| crystal | case | method | mean Bader charge of P [e] | mean Bader charge of Hf [e] | mean Bader charge of O [e] |
|---|---|---|---|---|---|
| monoclinic (P21/c) HfO2 with P on 12.5% of the cation sites and compensating vacancies on 3.12% of the cation sites | stress-free, one quasi-random Hf27P4O64 cell | r2SCAN+rVV10 | 3.88 | 2.72 | -1.39 |